Task: estimate the RPBE//r²SCAN+rVV10 result for the reaction Al-O-H* + Hf(NMe2)4 → Al-O-Hf(NMe2)3* + HNMe2 (next cycle's ligand exchange; following O-H* + AlMe3 → O-AlMe2* + CH4 and then O-AlMe2* + H2O → O-AlMe(OH)* + CH4 and then O-AlMe(OH)* + H2O → O-Al(OH)2* + CH4; the grafted Al is bonded to one O and one OH of the surface) on hydroxylated α-cristobalite SiO2(101) with 4.9 single silanols per nm² (1.63 nm² surface cell) (remark: r2SCAN+rVV10 missed its lab check on barriers; a barrierless path may exist; a higher saddle may lie on the way; a lower path may exist; other bonds change too; the path ends above the lowest product, and the step's own rise may be far lower; the starting surface has a lower form).
Answer: overall energy barrier including desorption (largest rise from any state to a later one) 0.49 eV

Task: estimate the rev-vdW-DF2//r²SCAN+rVV10 result for the ligand transfer F* + Sn(acac)2 → acac* + SnF(acac), which hands acac to the added Hf atom (originally bonded to 6 F) on HfF4(100) with one added HfF4 unit (1.52 nm² cell) (remark: r2SCAN+rVV10 missed its lab check on barriers; a lower path may exist; a more strongly bound state lies off this path).
Answer: overall barrier including desorption (largest rise from any state to a later one) 1.22 eV

Q: What does RPBE on rescaled rev-vdW-DF2 geometries give for out-diffusion of oxygen at the stepped (211) surface of rhodium (O_sub → O_ads between lowest-energy sites, starting depth ≤ 2.15 Å, weakest-bound of 4 adatoms per cell (5.6 nm⁻²), the rest coadsorbed) (remark: not checked against measurements)?
A: The overall activation barrier E_a (not ZPE-corrected) is 0.41 eV.

Q: What does HSE06-D3(BJ)//r²SCAN+rVV10 give for the reaction NH3(g) + C2H5* → NH2* + C2H6(g) (exchange with a surface group; the molecule's H atom bonds to the surface group's C atom, and the rest of the molecule stays on the surface) at a surface In atom on otherwise clean InN(11-20) (a neighbouring N bears H, 1.40 nm² cell) (remark: not checked against measurements; the barrier may be largely the molecule's release from another site; the path ends above the lowest product, and the step's own rise may be far lower)?
A: The overall energy barrier including desorption (largest rise from any state to a later one) is 1.90 eV.

Q: What does BEEF-vdW on rescaled rev-vdW-DF2 geometries give for the inward F diffusion step at the Ti5Si3(0001) surface terminated by Si and Ti (θ_F = 2.1 atoms/nm², lowest surface minimum → lowest subsurface minimum ≤ 2.15 Å deep) (remark: not checked against measurements; not fully relaxed)?
A: The overall activation barrier E_a (not ZPE-corrected) is 2.01 eV.

Q: What does BEEF-vdW on rescaled rev-vdW-DF2 geometries give for B diffusing inward at the Al-terminated γ-TiAl(110) surface (indices of the four-atom cell, 1.5 B atoms/nm², from its most stable site up to 2.15 Å deep to that 2.15 to 5 Å deep) (remark: not checked against measurements; a whole plane shifted sideways, so it may depend on the slab's size)?
A: The overall activation barrier E_a (not ZPE-corrected) is 2.21 eV.

Task: estimate the HSE06-D3(BJ)//r²SCAN+rVV10 result for the ligand transfer F* + Al(C2H5)3 → C2H5* + AlF(C2H5)2, which hands C2H5 to a top Zn atom (originally bonded to 4 F and 1 O) on surface-fluorinated wurtzite ZnO(10-10), θ(F) = 11.9 nm⁻² (1.34 nm² surface cell) (remark: r2SCAN+rVV10 missed its lab check on barriers; a higher saddle may lie on the way; a lower path may exist; a more strongly bound state lies off this path; its electronic state is in doubt; the surface is metastable, as it has a lower form).
Answer: overall barrier including desorption (largest rise from any state to a later one) 1.71 eV

Q: What does RPBE on rescaled rev-vdW-DF2 geometries give for outward diffusion of O at the Ir(111) surface (the most weakly bound atom of an adsorbed layer of 15.5 O atoms/nm² (9 per cell), with the others left on the surface, from its most stable site 2.15 to 4.3 Å deep to that up to 2.15 Å deep) (remark: not checked against measurements; a lower route may have been missed; the saddle leads to a state with a displaced host atom)?
A: The overall activation barrier E_a (not ZPE-corrected) is 2.12 eV.

Task: estimate the rev-vdW-DF2//r²SCAN+rVV10 result for the ligand transfer F* + Si(CH3)4 → CH3* + SiF(CH3)3, which hands CH3 to a top Sn atom (originally bonded to 5 O and 1 F) on fluorinated rutile SnO2(110) slab with 9.3 surface F per nm² (1.29 nm² surface cell) (remark: r2SCAN+rVV10 missed its lab check on barriers; a higher saddle may lie on the way; a lower path may exist; sensitive to the slab's thickness; the product has a lower form).
Answer: overall barrier including desorption (largest rise from any state to a later one) 1.27 eV

Task: estimate the RPBE on rescaled rev-vdW-DF2 geometries result for outward C diffusion at the (0001) facet of ferromagnetic Co (C areal density 2.1 nm⁻², from the energetically preferred site 2.15–4.3 Å below the surface to that in the top 2.15 Å) (remark: the same calculation in rev-vdW-DF2 missed its lab check; a lower route may have been missed).
Answer: overall activation barrier E_a (not ZPE-corrected) 1.75 eV

Task: estimate the RPBE//r²SCAN+rVV10 result for the reaction O-H* + RuCp2 → O-Ru(C5H5)* + CpH (first ligand exchange) on hydroxylated monoclinic HfO2(-111), with 2.3 terminal OH and 2.3 bridging OH per nm² (1.31 nm² cell) (remark: r2SCAN+rVV10 missed its lab check on barriers; the path ends above the lowest product, and the step's own rise may be far lower; the reference surface relaxed to a lower form).
Answer: overall energy barrier including desorption (largest rise from any state to a later one) 2.36 eV

Q: What does rev-vdW-DF2 give for subsurface N migration toward the (100) surface of W (1.2 N atoms/nm², from the most stable subsurface site within 2.15 Å of the surface to the most stable surface site) (remark: this method missed its lab check)?
A: The overall activation barrier E_a (not ZPE-corrected) is 2.07 eV, the ΔE_ZPE (transition state minus initial state) is -0.02 eV and the preexponential factor A at 300 °C is 6.4e+12 s⁻¹.

Q: What does HSE06-D3(BJ)//r²SCAN+rVV10 with a CCSD(T) cluster correction give for the reaction Cl(g) + H* → HCl(g) (abstraction by a radical) at a surface Si atom on SiC (4H polytype, (0001) face, H-covered) (0.98 nm² supercell) (remark: r2SCAN+rVV10 missed its lab check on barriers; no saddle was found)?
A: The overall energy barrier including desorption (largest rise from any state to a subsequent one) is 0.15 eV.

Q: What does r²SCAN+rVV10 on rescaled rev-vdW-DF2 geometries give for subsurface B migration toward the (111) surface of Mo (B areal density 1.9 nm⁻², from the energetically preferred site 2.15–4.3 Å below the surface to that in the top 2.15 Å) (remark: not checked against measurements)?
A: The overall activation barrier E_a (not ZPE-corrected) is 1.62 eV.

Task: estimate the BEEF-vdW on rescaled rev-vdW-DF2 geometries result for P diffusing outward at the Si-terminated (111) surface of TiSi2 in the C54 structure (a < b < c convention, 1.5 P nm⁻², emergence from the most stable subsurface site at depth ≤ 2.15 Å to the most stable surface site) (remark: not checked against measurements; the clean surface is partly reconstructed; a host atom moved far off its site; metastable, as a structure with a displaced host atom lies over 1 eV lower; the saddle leads to a state with a displaced host atom).
Answer: overall activation barrier E_a (not ZPE-corrected) 0.66 eV

Q: What does BEEF-vdW on rescaled rev-vdW-DF2 geometries give for migration of the P atom deeper into PtSi at its Si-terminated (011) surface (lattice parameters b < a < c, 1.3 P atoms per nm², most stable surface site → most stable site 0–2.37 Å deep) (remark: not checked against measurements; the saddle leads to a state with a displaced host atom)?
A: The overall activation barrier E_a (not ZPE-corrected) is 2.73 eV.

Task: estimate the RPBE on rescaled rev-vdW-DF2 geometries result for the inward O diffusion step at the TiSi(210) surface terminated by Si and Ti (axes b < c < a, 1.0 O atoms/nm², from its most stable site up to 2.15 Å deep to that 2.15 to 4.3 Å deep) (remark: not checked against measurements; a host atom moved far off its site).
Answer: overall activation barrier E_a (not ZPE-corrected) 1.09 eV

Q: What does HSE06-D3(BJ)//r²SCAN+rVV10 give for the reaction O-H* + ZrCp(NMe2)3 → O-Zr(C5H5)(NMe2)2* + HNMe2 (first ligand exchange) on hydroxylated monoclinic ZrO2(-111) with 2.3 singly coordinated (terminal) OH, 2.3 bridging OH and 2.3 H2O per nm² (1.33 nm² surface cell) (remark: r2SCAN+rVV10 missed its lab check on barriers; a lower path may exist; includes a rearrangement after desorption)?
A: The overall energy barrier including desorption (largest rise from any state to a later one) is 0.20 eV.

Q: What does RPBE//r²SCAN+rVV10 give for the etch step *AlF2 + *O + HF(g) + HF(g) → *AlF2-F + *O-H + HF(g) (HF splitting its H-F bond over AlF2 and O, with a second HF as the proton's relay) on α-Al2O3(0001) covered by 5.1 terminal F and 5.1 bridging F atoms per nm² (1.37 nm² surface cell) (remark: not checked against measurements; a barrierless path may exist; a better way to the gas may need less; a higher saddle may lie on the way; other bonds change too; the molecule first splits at other atoms; the saddle covers only a later part of the step)?
A: The overall energy barrier (largest increase from any state to a subsequent one, including desorption) is 0.80 eV.

Task: estimate the rev-vdW-DF2//r²SCAN+rVV10 result for the etch step (*N)SiF3 + HF(g) + HF(g) → *NH + HF(g) + SiF4(g) (HF breaking the last Si-N back bond, with a second HF as the proton's relay; once the site has reacted with 2 HF) on a-Si3N4 with 4.3 NH2/nm² and 4.3 NH/nm² (Si center with bond distances of 1.57, 1.58 and 1.59 Å to F and 1.68 Å to N before reaction, 1.68 Å bond cleaved, 1.16 nm² simulation cell) (remark: r2SCAN+rVV10 missed its lab check on barriers; a barrierless path may exist; a better way to the gas may need less; a higher saddle may lie on the way; a proton is already shared or passed in the adsorbed state; its edge-sharing tetrahedra may be unusually reactive; one patch of a glass that a learned potential made; one site of one small amorphous model; the reference surface relaxed to a lower form; the saddle covers only a later part of the step; the surface is metastable, as it has a lower form).
Answer: overall energy barrier (largest increase from any state to a subsequent one, including desorption) 1.24 eV

Task: estimate the RPBE//r²SCAN+rVV10 result for the etch step *Pt + *OH + HCl(g) → *Pt-Cl + H2O(g) (HCl turning OH into H2O; once the site has reacted with 1 HCl) on Pt(111) + ¼ ML O (fcc hollow, 2×2) (1.07 nm² surface cell) (remark: not checked against measurements; its electronic state is in doubt; no saddle was found; the barrier from the intact adsorbed state is unknown).
Answer: overall barrier including desorption (largest rise from any state to a later one) 0.13 eV

Q: What does rev-vdW-DF2//r²SCAN+rVV10 give for the etch step *Ge + *OH + HBr(g) → *Ge-Br + H2O(g) (HBr turning OH into H2O; once the site has reacted with 1 HBr) on bare (110) surface of rutile GeO2 (1.07 nm² surface cell) (remark: not checked against measurements; a better way to the gas may need less; sensitive to the slab's thickness)?
A: The overall energy barrier (largest increase from any state to a subsequent one, including desorption) is 2.00 eV.

Task: estimate the r²SCAN+rVV10 on rescaled rev-vdW-DF2 geometries result for O out-diffusion at the Al/Ir-terminated IrAl(110) surface (initial state: most stable site 2.15–4.3 Å deep, final state: most stable subsurface site down to 2.15 Å, moving atom: the most weakly adsorbed of 3 O per cell (5.9 nm⁻²), others remain adsorbed) (remark: not checked against measurements; a whole plane shifted sideways, so it may depend on the slab's size; the saddle leads to a state with another adatom moved).
Answer: overall activation barrier E_a (not ZPE-corrected) 0.64 eV

Q: What does ωB97M-V//r²SCAN+rVV10 give for the reaction B2H6(g) → BH3* + BH3(g) (dissociative adsorption; one BH3 stays on the Si atom) at the two atoms of one dimer (bare Si and bare Ge) on otherwise H-covered Si(001)-2×1 (2.36 nm² cell) (remark: r2SCAN+rVV10 missed its lab check on barriers; a lower path may exist; no saddle was found; the path ends above the lowest product, and the step's own rise may be far lower)?
A: The overall energy barrier including desorption (largest rise from any state to a later one) is 1.03 eV.

Task: estimate the HSE06-D3(BJ)//r²SCAN+rVV10 result for the reaction P(SiH3)3(g) + Cl* → P(SiH3)2* + SiH3Cl(g) (exchange with a surface group; the two bonds swap partners) at a surface Si atom on 2×1-reconstructed silicon (001) surface passivated with chlorine (2.36 nm² supercell) (remark: not checked against measurements; includes a rearrangement after desorption).
Answer: overall energy barrier including desorption (largest rise from any state to a subsequent one) 1.16 eV

Q: What does rev-vdW-DF2//r²SCAN+rVV10 give for the etch step *TaBr + *Br → TaBr2(g) (the Ta is an adatom, and takes Br from the terrace) on Ta(110) with a terrace Br density of 0.8 per nm² (1.23 nm² surface cell) (remark: not checked against measurements; its electronic state is in doubt; the open-shell product is less sure)?
A: The overall barrier including desorption (largest rise from any state to a later one) is 6.23 eV.

Q: What does BEEF-vdW on rescaled rev-vdW-DF2 geometries give for outward B diffusion at the (111) facet of ferromagnetic Ni (2.1 B atoms/nm², from the most stable subsurface site within 2.15 Å of the surface to the most stable surface site) (remark: not checked against measurements)?
A: The overall activation barrier E_a (not ZPE-corrected) is 1.48 eV.

Q: What does rev-vdW-DF2//r²SCAN+rVV10 give for the ligand transfer F* + SiCl2(CH3)2 → Cl* + SiFCl(CH3)2, which hands Cl to the added Zn atom (originally bonded to 5 F) on ZnF2(110) with one added ZnF2 unit (1.65 nm² cell) (remark: r2SCAN+rVV10 missed its lab check on barriers; the product has a lower form)?
A: The overall barrier including desorption (largest rise from any state to a later one) is 1.01 eV.

Task: estimate the rev-vdW-DF2//r²SCAN+rVV10 result for the etch step *Ga + *AsH2 + HF(g) → *Ga-F + AsH3(g) (HF turning AsH2 into AsH3, with its F going to Ga; once the site has reacted with 2 HF) on bare (110) surface of In0.5Ga0.5As (1.46 nm² surface cell) (remark: not checked against measurements; a better way to the gas may need less; a higher saddle may lie on the way; the alloy is an ordered stand-in; the saddle covers only a later part of the step).
Answer: overall energy barrier (largest increase from any state to a subsequent one, including desorption) 1.07 eV

Q: What does rev-vdW-DF2//r²SCAN+rVV10 give for the reaction O-H* + In(acac)3 → O-In(acac)2* + Hacac (first ligand exchange) on hydroxylated β-Ga2O3(010), with 5.8 terminal OH and 5.8 bridging OH per nm² (1.37 nm² cell) (remark: r2SCAN+rVV10 missed its lab check on barriers; the saddle may be that of another motion)?
A: The overall energy barrier including desorption (largest rise from any state to a later one) is 0.97 eV.

Q: What does BEEF-vdW on rescaled rev-vdW-DF2 geometries give for the inward B diffusion step at the RhAl(110) surface terminated by Al and Rh (B areal density 1.3 nm⁻², from the energetically preferred site in the top 2.15 Å to that 2.15–4.3 Å below the surface) (remark: not checked against measurements)?
A: The overall activation barrier E_a (not ZPE-corrected) is 2.19 eV.

Task: estimate the r²SCAN+rVV10 on rescaled rev-vdW-DF2 geometries result for Cl in-diffusion at the Mo/Si-terminated tetragonal MoSi2(110) surface (1.9 Cl atoms/nm², from the most stable surface site to the most stable site 2.15–4.3 Å below the surface) (remark: not checked against measurements; a lower route may have been missed; the saddle leads to a state with a displaced host atom).
Answer: overall activation barrier E_a (not ZPE-corrected) 10.31 eV